Calculated properties

N_O point defect close to the interface of amorphous Al₂O₃ on amorphous In₃GaZn₂O₈, 0.1 Å from interface 1 on the amorphous In₃GaZn₂O₈ side
functional: HISS
remark: one site in one model; includes a wider rearrangement of the stack; an unsure charge correction; its depth differs with its charge; the same calculation in HSE06 missed its lab check
transition level above valence band of amorphous In3GaZn2O8 (+5/+4): 1.48 eV

β-Si3N4(0001) with 6.0 NH2 and 6.0 NH per nm², etch step (*N)2(*NH)SiCl + Cl2(g) → (*N)(*NH)SiCl2 + *NCl (Cl2 breaking the Si-N back bond (to *N)), 1.50 nm² cell
functional: transition-state theory on r²SCAN+rVV10
remark: this method missed its lab check on barriers; a lower path may exist
log10 of the rate of crossing the barrier in s⁻¹ (from the gas at 1 Torr, per free site, 250 °C): -27.7
log10 of the rate of crossing the barrier in s⁻¹ (from the gas at 1 Torr, per free site, 600 °C): -15.9
log10 of the rate constant of crossing the barrier in s⁻¹ (from the adsorbed state, 25 °C): -51.1
log10 of the rate constant of crossing the barrier in s⁻¹ (from the adsorbed state, 250 °C): -24.0
log10 of the rate constant of crossing the barrier in s⁻¹ (from the adsorbed state, 600 °C): -9.6

Ga dangling bond (backed by three N) with added NH2 near the interface of Al2SiO5 on GaN(0001), 0.8 Å from the Al₂SiO₅/Ga-face GaN(0001) interface (interface 1), on the GaN side
functional: HISS
remark: one site in one model; the site was built around H, so may be tight; a lower structure may be missing; its depth differs with its charge; not checked against measurements
binding energy (positive if bound) relative to a free NH2 radical (charge +1 before and after): 0.24 eV

O₃ adsorbate on pristine zb ZnS(110), no passivation, non-dissociative adsorption, θ = 0.82 nm⁻²
functional: RPBE-D3//r²SCAN+rVV10
remark: the same calculation in r2SCAN+rVV10 missed its lab check; at best metastable, as a reacted form is lower in r2SCAN+rVV10
adsorption energy (negative if bound): -0.63 eV

a-InZnO (In:Zn = 2:1), Zn atom (bonded to 4 O; 2.64 Å from the defect) at two interstitial H from a split H2 (charge 0; as one H on metal and a hydroxyl; the metals nearest to either H are Zn at 1.6 Å, Zn at 2.4 Å, In at 2.5 Å, Zn at 2.6 Å and In at 2.7 Å)
functional: r2SCAN
remark: such values missed their lab check; a learned potential made the glass
quadrupole coupling C_Q of ⁶⁷Zn: 41.6 MHz
field-gradient asymmetry η: 0.74

Zn on Nb's site in amorphous Ni60Nb40, mean over sites
functional: r2SCAN
remark: not checked against measurements; a learned potential made the glass; only 2 sites gave a value
substitution energy (against bulk Zn and bulk Nb): 0.23 eV

aqueous conversion of [Hf(C4H3O5)(OH)(H2O)3] (distorted capped octahedral, singlet, ligand bound by 1 alcohol O and 2 carboxyl O) to [Hf(C4H4O5)(OH)2(H2O)2] (pentagonal bipyramidal, singlet, ligand bound by 1 alcohol OH and 2 carboxyl O, protonated at coordinated alcohol O), balanced by liquid water; ligand, in any protonation state: L-malate
functional: LC-ωPBE-D3(BJ)/SMD//B3LYP-D4 with no outer waters
remark: not checked against measurements
standard Gibbs energy change at 25 °C: -4.5 kJ/mol

a single Al adatom on Mo(110) under 1.5% of biaxial tension
functional: RPBE
remark: the same calculation in r2SCAN+rVV10 missed its lab check on metal adatoms
adsorption energy from the free atom (negative if bound): -3.577 eV

wurtzite GaN [P63mc], Li on Ga's site next to a vacancy of N, charge 0, spin 1/2, about Cs symmetry, nucleus: Ga with 3 N at 1.89 to 1.90 Å, 3.47 Å from the atom with the most spin
functional: PBEsol on HSE06 geometries
remark: this charge is never the stable one; the isotropic part lacks core polarization
isotropic ⁶⁹Ga hyperfine coupling a: 83.5 MHz
axial ⁶⁹Ga hyperfine coupling b (A∥ = a + 2b): 27.0 MHz

individual Mn atom on the (111) surface of Ir, not reacted with the substrate
functional: PBEsol
remark: the same calculation in r2SCAN+rVV10 missed its lab check
binding energy against the free atom (positive if bound): 4.20 eV

wurtzite BeO [P6₃mc], As-on-O substitution (As_O), uncharged, spin moment 1 μB per defect, 1e20 defects per cm³
functional: PBEsol (partly with r²SCAN force constants) + T-matrix and Boltzmann transport
remark: the same calculation in r2SCAN missed its lab check; leaves out scattering by the defect's spin or reorientation; from a small supercell, whose images affect the defect strongly; rough, as an atom is too loosely held to be harmonic
mean phonon-defect scattering rate from the mass change alone (3 THz): 3.6 ns⁻¹
mean phonon-defect scattering rate from the mass change alone (4 THz): 19 ns⁻¹
mean phonon-defect scattering rate from the mass change alone (6 THz): 300 ns⁻¹
mean phonon-defect scattering rate from the mass change alone (8 THz): 130 ns⁻¹
mean phonon-defect scattering rate from the mass change alone (12 THz): 56 ns⁻¹
mean phonon-defect scattering rate from the mass change alone (16 THz): 77 ns⁻¹

CaF2 [Fm-3m], La on Ca's site next to Na on Ca's site, charge 0, atom: F with 3 Ca at 2.40 Å and 1 La at 2.41 Å, 2.4 Å from the defect
functional: PBEsol ΔSCF on r²SCAN geometries
remark: such values missed their lab check, which had only other elements
core-level F 1s binding-energy shift (relative to the perfect crystal): 0.47 eV

monoclinic ZrO2 [P21/c], interstitial O, net spin 1 μB at charge +1 and 0 μB at charge 0
functional: HISS
remark: one charge is never the lowest (negative U); such values missed their lab check
vertical emission energy if radiative (electron capture at charge +1): 2.83 eV

gaseous InCl2(hmds), name: (bis(trimethylsilyl)amido)dichloroindium
functional: G0W0@ωB97X-D3(BJ)//ωB97X-D3(BJ)
remark: not checked against measurements
binding energy of occupied level 2 (counted from the highest, with levels of like energy grouped): 10.4 eV
binding energy of occupied level 3 (counted from the highest, with levels of like energy grouped): 11.1 eV
binding energy of occupied level 4 (counted from the highest, with levels of like energy grouped): 11.4 eV
binding energy of occupied level 5 (counted from the highest, with levels of like energy grouped): 11.7 eV
binding energy of occupied level 6 (counted from the highest, with levels of like energy grouped): 11.7 eV
binding energy of occupied level 7 (counted from the highest, with levels of like energy grouped): 12.2 eV

GaP (space group F-43m) doped with 3.9×10²⁰ cm⁻³ Be occupying 1.56% of the Ga sublattice, periodically repeated neutral dopants, lattice constants fixed at the undoped r2SCAN values, no SOC
functional: LAK on r²SCAN geometries
remark: not checked against measurements
Fermi level below the valence band edge (undoped host with as many holes in jellium): 0.131 eV

aqueous cleavage of the Si-P bond in Si(OH)₃-PH₂ (cluster model of phosphorus-doped silicon) by HF₂⁻, with 3 extra explicit water molecules and 1 M etchant, via an associative route
functional: PBE0-D3(BJ)/SMD//B3LYP-D4
remark: this method missed its lab check; the change with temperature is unreliable
log10 of the Eyring rate per bond in s⁻¹ (80 °C, 1 mol/L of etchant): 3.6

hydroxylated hexagonal La2O3(0001), with 10.0 OH per nm², surface O atom (bonded to 3 La, and to Al of the adsorbate; 0.3 Å below the adsorbate-free surface's top heavy atom) beside the adsorbed product of the step O-H* + AlCl3 → O-AlCl2* + HCl, coverage 0.83 per nm²
functional: HSE06 ΔSCF on r²SCAN+rVV10 geometries
remark: its lab check passed, but had no case like this; one of several forms of this termination; the surface is metastable, as it has a lower form; the product may have lower forms; a little less sure, as it converged slowly
core-level O 1s binding energy (from the vacuum level of the adsorbate-free surface, calibrated to one measured line): 532.84 eV

a-InGaO (In:Ga = 1:5), O atom (bonded to 3 Ga; 3.00 Å from the defect) at an O vacancy (charge 0; the missing O was bonded to 1 In and 2 Ga; nearest metals In at 1.8 Å, Ga at 1.8 Å, Ga at 3.0 Å, Ga at 3.1 Å and Ga at 3.5 Å)
functional: LAK on r²SCAN geometries
remark: such values missed their lab check; a learned potential made the glass
quadrupole coupling C_Q of ¹⁷O: 4.03 MHz

bixbyite In₂O₃ [Ia-3], Co-on-In substitution (Co_In), In sublattice position coordinated by 6 O atoms, mean separation 2.18 Å, total spin magnetization 3 μB (charge state +1), 4 μB (charge state 0), metastable state of the +1 defect
functional: r2SCAN
remark: the spin is unsure; a lower electronic state was found; this method missed its lab check
transition level above valence band (+1/0): 0.59 eV
transition level below conduction band (+1/0): 1.08 eV

(0001)-oriented wurtzite-type AlN between Ru(0001) electrodes at zero bias, 8 cation planes thick, hcp Ru strained to fit the film, abrupt single-domain model, with 1/3 N removed for each outermost cation at its top interface, polarized toward the top interface, planes counted from the interface that the polarization points away from
functional: r²SCAN+rVV10
remark: not checked against measurements
mean cation Bader charge in cation plane 7: 2.38 e
mean cation Bader charge in cation plane 8: 2.09 e

cubic BN, C-on-N substitution next to a S-on-N substitution (C_N–S_N), charge +1, spin 1/2, about Cs symmetry, nucleus: B with 3 N at 1.54 to 1.55 Å and 1 C at 1.70 Å, 1.7 Å from the atom with the most spin
functional: DD-PBE0 on HSE06 geometries
isotropic ¹¹B hyperfine coupling a: 23.3 MHz
axial ¹¹B hyperfine coupling b (A∥ = a + 2b): 14.3 MHz
quadrupole coupling eQVzz/h of ¹¹B: 0.99 MHz
net spin on the atom (in its Voronoi cell): 0.123 electrons

α-cristobalite SiO2(101) with 4.9 single silanols per nm², reaction O-W(NtBu)2(NMe2)* + H2 → O-WH(NtBu)2* + HNMe2 (co-reactant's ligand exchange; following O-H* + W(NtBu)2(NMe2)2 → O-W(NtBu)2(NMe2)* + HNMe2; the grafted W is bonded to one O of the surface), 1.63 nm² cell
functional: r²SCAN+rVV10
remark: charges from the smooth valence density
Bader charge of the reacting W atom at the transition state: 2.50 e
Bader charge of the reacting N atom at the transition state: -1.25 e

ZrF₄⁻ + CO channel of dissociative attachment to ZrF₄(CO) in the gas phase
functional: CCSD(T)//ωB97X-D3(BJ)
remark: not checked against measurements
thermochemical threshold energy at 0 K: -0.27 eV

interstitial oxygen just below the Si/Ti-terminated (210) surface of TiSi, axes b < c < a, 1.0 O atoms/nm², most stable site 2.15 to 4.3 Å deep
functional: rev-vdW-DF2
vibrational frequency of O in the fixed host (lowest of three modes): 312 cm⁻¹
vibrational frequency of O in the fixed host (middle of three modes): 334 cm⁻¹
vibrational frequency of O in the fixed host (highest of three modes): 544 cm⁻¹